DFT results

ZrO$_{2}$ (polar orthorhombic, No. 29) doped with Y and V on 3.12% and 3.12% of the cation sites respectively, stress-free, one Zr$_{30}$YVO$_{64}$ SQS, monodomain, 1 = long axis, 3 = polarization direction with fluorite as the nonpolar reference by DFT-LDA (remark: not checked against measurements) -> piezoelectric coefficient e$_{33}$ -1.95 C/m2, piezoelectric coefficient e$_{31}$ -1.84 C/m2, piezoelectric coefficient e$_{32}$ -2.04 C/m2, piezoelectric coefficient e$_{15}$ -0.23 C/m2, piezoelectric coefficient e$_{24}$ 0.76 C/m2
Zn and Mo co-doped wurtzite GaN (6.25% and 2.08% of cation sites, respectively), fully relaxed, single Ga$_{44}$Zn$_{3}$MoN$_{48}$ SQS, single domain by GGA-PBEsol (remark: not checked against measurements) -> piezoelectric coefficient e$_{33}$ 0.74 C/m2, piezoelectric coefficient e$_{31}$ -0.45 C/m2, piezoelectric coefficient e$_{15}$ -0.27 C/m2, e$_{31}$,eff of a substrate-clamped thin film -0.64 C/m2
Li and In co-doped wurtzite ZnO (25% and 25% of cation sites, respectively), fully relaxed, single Zn$_{24}$Li$_{12}$In$_{12}$O$_{48}$ SQS, single domain by DFT-LDA (remark: not checked against measurements; the gap is narrow, which makes responses unsure) -> piezoelectric coefficient e$_{33}$ 1.79 C/m2, piezoelectric coefficient e$_{31}$ -0.76 C/m2, piezoelectric coefficient e$_{15}$ -0.55 C/m2, e$_{31}$,eff of a substrate-clamped thin film -2.12 C/m2
Ca and Si co-doped wurtzite GaN (16.7% and 16.7% of cation sites, respectively), fully relaxed, single Ga$_{32}$Ca$_{8}$Si$_{8}$N$_{48}$ SQS, single domain by HSE (remark: not checked against measurements; functionals disagree widely) -> piezoelectric coefficient e$_{33}$ 0.53 C/m2
Pca2₁ ZrO$_{2}$ with 6.25% La on cation sites and compensating vacancies on 1.56% of O sites, dopants filling adjacent cation planes perpendicular to the b axis in turn, zero stress, Zr$_{30}$La$_{2}$O$_{63}$ supercell, single domain, axis 1 ∥ long axis, axis 3 ∥ P (fluorite reference) by r²SCAN+rVV10 (remark: not checked against measurements) -> piezoelectric coefficient e$_{33}$ -1.86 C/m2, piezoelectric coefficient e$_{31}$ -1.84 C/m2, piezoelectric coefficient e$_{32}$ -1.78 C/m2, piezoelectric coefficient e$_{15}$ -0.37 C/m2, piezoelectric coefficient e$_{24}$ 0.70 C/m2
polar orthorhombic (Pca21) ZrO2, (111) film at -3% biaxial strain, single domain, axis 1 the long one and 3 along the polarization as counted from fluorite by GGA-PBEsol (remark: not checked against measurements) -> piezoelectric coefficient e$_{33}$ -2.59 C/m2, piezoelectric coefficient e$_{31}$ -1.11 C/m2, piezoelectric coefficient e$_{32}$ -2.19 C/m2, piezoelectric coefficient e$_{15}$ -0.15 C/m2, piezoelectric coefficient e$_{24}$ 0.84 C/m2
Al-substituted polar orthorhombic Hf$_{0.5}$Zr$_{0.5}$O$_{2}$ with Al on 6.25% of cation sites and 1.56% of the O sites vacant to compensate it, single-domain (001) epitaxial film at +2% in-plane biaxial strain, single Hf$_{15}$Zr$_{15}$Al$_{2}$O$_{63}$ SQS, 1 ∥ long axis, 3 ∥ polarization defined relative to the fluorite phase by DFT-LDA (remark: not checked against measurements) -> piezoelectric coefficient e$_{33}$ -1.81 C/m2, piezoelectric coefficient e$_{31}$ -1.93 C/m2, piezoelectric coefficient e$_{32}$ -1.60 C/m2, piezoelectric coefficient e$_{15}$ -0.39 C/m2, piezoelectric coefficient e$_{24}$ 0.89 C/m2
Li and Ga co-doped wurtzite ZnO (25% and 25% of cation sites, respectively), fully relaxed, single Zn$_{24}$Li$_{12}$Ga$_{12}$O$_{48}$ SQS, single domain by HSE (remark: not checked against measurements) -> piezoelectric coefficient e$_{33}$ 1.13 C/m2, piezoelectric coefficient e$_{31}$ -0.43 C/m2, piezoelectric coefficient e$_{15}$ -0.41 C/m2, e$_{31}$,eff of a substrate-clamped thin film -0.89 C/m2